Calculated properties

The (110) surface plane of anatase-type zirconium oxide (4.2 Å film) was studied in LDA, where its ionization potential equals 5.6 eV.
The (110) surface of LiBiI4 in Imma (9.4 Å film) was studied in PBE, where its ionization potential equals 6.2 eV.
The (100) surface plane of rutile stannic oxide in P4₂/mnm, tetragonal (4.8 Å film) was studied in HSE06@PBE, where its ionization potential equals 9.4 eV. Experiment gives SnO2 (P42/mnm) an ionisation energy of 8.6 eV.
The (11-20) surface of Mg4TeSe3 in R3m (8.7 Å film) was studied in SCAN, where its ionization potential equals 6.1 eV.
The (100) surface plane of ordered Sc₀.₇₅In₀.₂₅N in I4/mmm, tetragonal (11.3 Å film) was studied in LDA, where its ionization potential equals 4.3 eV.
The (111) surface of C in Fd-3m (6.2 Å film, hydrogen-capped) was studied in optB88-vdW, where its ionization potential equals 3.9 eV.
Within SCAN, the (111) surface of antifluorite Mg2Ge in Fm-3m (18.4 Å film) is found to have an ionization potential of 3.3 eV.
Within RPBE, the (010) surface plane of AlIn₂P₂As in Imm2, orthorhombic (12.4 Å film) is found to have an ionization potential of 5.1 eV.
An ultrathin sheet of platinum(IV) sulfide (PtS₂) in P3̄m1, trigonal (2 layers) was studied in rVV10, where its ionization potential equals 5.7 eV.
Within PBE+D4, the (100) surface plane of Zn₂CdS₂Se in Imm2, orthorhombic (8.0 Å film) is found to have an ionization potential of 5.9 eV.
The (010) surface of Ta2O5 in Cmmm (19.7 Å film) was studied in PBEsol, where its ionization potential equals 5.7 eV.
The (110) surface plane of α-HAlO₂ (6.9 Å film) was studied in PBE+D4, where its ionization potential equals 5.9 eV.